crystal  symmetry  theory  energy of formation [eV/atom]
BaBeB4O8  P6_3mc  r2SCAN  -2.74
PtTi2O6  Pnnm  r2SCAN  -2.41
HfTaMoSe6  C2  r2SCAN+rVV10  -1.06
NiGeWO6  P1  r2SCAN+U  -1.80
Cd4BeO5  P2_1  r2SCAN  -1.47
Pd2SeS  P2/m  r2SCAN+rVV10  -0.42
TlBaF5  Pmn2_1  r2SCAN+rVV10  -3.02
Mn2TaO6  P4_2nm  r2SCAN  -2.44